Simulation summary

1. triclinic Pb7Se2Te5 in P-1, No. 2, Sn_{Pb} defect (site 1 of 4), substitution level 1/14: DFT (r2SCAN) lattice constant a 4.539 Å, lattice constant b 7.866 Å, lattice constant c 13.62 Å, mean distance from the doped site to its 6 nearest neighbours 3.153 Å, change in volume per atom -0.541 %